| formula | space group | system | theory | volume [Å³/atom] |
|---|---|---|---|---|
| SrEu2Rh8B6 | Fmmm | - | PBE+U | 14 |
| ordered Hf0.5Zr0.5O2 | No. 59 | uniaxially strained by -0.8% along [001] | PET-OMat-S (machine-learned potential) | 11 |
| MgCdPI | No. 156 | (0001) plane strained biaxially by -0.5% | r2SCAN+D3(BJ) | 30 |
| YSc2AlN4 | P2/m | -3% uniaxial strain along [010] | PET-OMAD-S (machine-learned potential) | 11 |